{"formula": "CsTe₂O₆", "sg": "Fd3̄m, no. 227", "case": "Csᵢ× center, periodic cell with 36 atoms", "xc": "rMS-RPBEl", "average DOS within approximately ±0.4 eV of the Fermi level [states/eV per atom]": 0.098}
{"formula": "SrCuBiS₃", "sg": "P2₁/m, no. 11", "xc": "optB86b-vdW", "calculated E_g^dir [eV]": 0.944}
{"formula": "Fe5Co2Pt2Ni", "sg": "P4mm", "case": "(110) surface, 7.6 Å film", "xc": "DFT (r2SCAN)", "surface energy [J/m2]": 2.32}
{"formula": "In₃Al₃PAs₅", "sg": "R3, no. 146", "case": "P_Al× center (site 2 of 3), periodic cell with 24 atoms", "xc": "r2SCANh", "calculated widest band gap in the vicinity of the Fermi level [eV]": 0.655, "calculated energy gap between occupied and unoccupied states [eV]": 0.655}